optB86b-vdW predicts that a bilayer of α-In2Se3-type Al2Se3 (fourfold side down) on α-In2Se3-type Al2Se3 (fourfold side up) sliding from AcBbA BcCaB to AcBbA CaAbC stacking (sites lettered from the bottom, anions in capitals) (remark: not checked against measurements; sensitive to the choice of valence shells) has an interlayer binding energy of 19.14 meV/Å² and a peak interlayer shear stress of 265 MPa. r2SCAN+rVV10 gives the GaSe/Al2Se3 heterobilayer with polar α-In2Se3-type Al2Se3 (1×1 GaSe on the octahedral side of a 1×1 polar layer, the latter strained to match with its dipole pointing away from the interface) (remark: not checked against measurements) an interlayer binding energy of 15.20 meV/Å², an interlayer spacing between the facing atomic planes of 3.290 Å, an electrostatic potential step (vacuum above minus below) of -1.956 V and an electron transfer from the polar layer to GaSe of 0.53 ×10¹² cm⁻².